Simulation summary

Si: silicon with 3 O added, structure bdfbb0; our DFT code (PBEsol); total energy change from the initial state: -0.58 eV
Ag$_{11}$Sb [P$\bar{3}$m1], (20$\bar{2}$1) surface; r²SCAN; surface energy: 0.8 J m-2
half-Heusler YPdBi [F-43m], (100) surface, another cut; r²SCAN; surface energy: 1.1 J m-2
CoGe$_{2}$SiTh [I4mm]; r²SCAN; theoretical density: 8.79 g/cm³; E$_{compound}$ − E$_{competing}$ phases: 68 meV per atom; cohesive energy: 5.15 eV/atom; DOS at E$_{F}$: 0.29 per eV per atom
Pd3Ga4Sn3 [Im-3m]; r2SCAN+rVV10; cell volume per atom: 19 Å³/atom
Tb5Ni2In [Cmmm]; r²SCAN; cell volume per atom: 25 Å³/atom
BiLaPd [P4/nmm]; r2SCAN+rVV10; formation energy: -1.0 eV/atom
Bi$_{2}$MnO$_{6}$ [P312]; r²SCAN; formation energy: -1.4 eV/atom
HfO2: polar orthorhombic HfO2 with 5 H added, in charge state +1, structure d65b38; our DFT code (PBEsol); total energy change from the initial state: -0.43 eV
AlC$_{2}$LiO$_{6}$ [R$\bar{3}$], compare: mixture; RPBE; RPBE equilibrium volume: 9.54 Å³/atom; formation energy computed using the RPBE functional: -1.776 eV/atom
Al$_{2}$CO [Pmc2$_{1}$]; HSE06; computed E$_{gap}$: 3.6 eV
Ag$_{3}$Cu on Ir/Au(111) at 190 °C and −0.2% strain; VASP (RPBE); metal–CO stretching wavenumber at the top site: 398 cm^-1; C–O stretching frequency of atop CO: 2017 cm^-1
As$_{2}$Cl$_{9}$Cs$_{3}$ [R3m]; HSE06; computed E$_{g}$^dir: 4.09 eV
Mo3B2S9 [P-62m], (10-10) surface; r2SCAN+rVV10; surface energy: 1.6 J m-2
CuRu$_{2}$Sn$_{3}$Ta$_{3}$ [Cc]; r²SCAN; formation energy: -0.2 eV/atom
Gd2Ir6C [Fm-3m]; r²SCAN; formation energy: -0.4 eV/atom